{"compound": "orthorhombic CuAuSn₈", "space_group": "C222", "method": "LAK", "remark": "doubtful: it includes the strain energy of another functional's geometry", "E_form [eV atom⁻¹]": 0.27}
{"compound": "trigonal CdHg₃Zn₂S₆", "space_group": "P3m1", "method": "DFT-PBEsol", "E_form [eV atom⁻¹]": -0.43}
{"compound": "tetragonal MgSnO₂", "space_group": "P4mm", "method": "HSE06@PBE", "calculated band gap E_g [eV]": 2.80}
{"compound": "cubic RuSi₂", "space_group": "Fm3̄m", "system": "on the lattice of CoSi2", "method": "optB88-vdW", "near-Fermi-level density of states (DOS, window half-width ≈ 0.2 eV) [states/eV per atom]": 0.609, "mean Fermi speed [10⁵ m/s]": 6.506}
{"compound": "orthorhombic InGaAlP₃", "space_group": "Imm2", "system": "+3% biaxial strain in the (001) plane, other dimensions held", "method": "revPBE", "calculated direct band gap [eV]": 1.010}
{"compound": "alpha-Bi₂SeO₅", "method": "r2SCAN+D4", "remark": "doubtful", "electron effective mass [m₀]": 0.75}
{"compound": "trigonal CdNiO₂", "space_group": "P3m1", "method": "DFT (r2SCAN)", "calculated band gap E_g [eV]": 0.00}
{"compound": "trigonal WMoN₂", "space_group": "P3m1", "system": "+3% biaxial strain in the (10-10) plane", "method": "DFT (LDA)", "remark": "doubtful: the k-mesh, or the interpolation on it, may be too coarse", "mean Fermi speed [10⁵ m/s]": 3.871}
{"compound": "monoclinic Sn₄SSeTe₂", "space_group": "P2/m", "method": "MACE-MPA-0 (machine-learned potential)", "volume [Å^3/atom]": 29.5}
{"compound": "trigonal CeCuGeH", "space_group": "P3̄m1", "method": "SevenNet-l3i5+D3(BJ) (machine-learned potential)", "C44 [GPa]": 47.00, "Hill-averaged Poisson ratio": 0.324, "speed of sound (longitudinal, polycrystalline) [km/s]": 4.694, "isotropic aggregate V_S [km/s]": 2.396, "Debye temperature from elastic constants [K]": 321.4}
{"compound": "NaCl-type sodium iodide", "system": "-3% uniaxial strain along [111]", "method": "DFT (r2SCAN)", "electron effective mass [m₀]": 0.28}
{"compound": "orthorhombic MnFe₆Pt", "space_group": "Cmmm", "method": "PET-OMat-S (machine-learned potential)", "remark": "without LO-TO splitting", "ω_max(Γ) [cm-1]": 287}
{"compound": "rhombohedral YSc₄N₅", "space_group": "R3̄m", "method": "PET-MAD-S 1.6 (machine-learned potential)", "C44 [GPa]": 155.7, "Hill-averaged Poisson ratio": 0.169, "speed of sound (longitudinal, polycrystalline) [km/s]": 9.050, "isotropic aggregate V_S [km/s]": 5.711, "Debye temperature from elastic constants [K]": 819.2}
{"compound": "hexagonal MoSeS (molybdenum sulfide selenide)", "space_group": "P6̄m2", "method": "PBE+D3(BJ)", "E_form [eV atom⁻¹]": -0.84}
{"compound": "cubic TiAu", "space_group": "Pm3̄m", "system": "on the lattice of TiPd", "method": "DFT-PBE", "net magnetic moment μ [μ_B/atom]": 0.35}
{"compound": "rhombohedral In₃Al₂As₅", "space_group": "R3m", "method": "DFT (r2SCAN)", "volume [Å^3/atom]": 26.1}